Computed values

Within MACE-MPA-0 (machine-learned potential), SnSiO4 (C2221) (remark: without LO-TO splitting) is found to have an ω_max(Γ) of 990 cm^-1. YMn2Al3 (P6/mmm, #191) was studied in LDA (VWN), where its density of states within about 0.4 eV of the Fermi energy equals 0.906 states/eV per atom, its degree of spin polarisation around E_F equals -26.54 % and its largest local spin magnetic moment μ_spin equals 2.346 μB.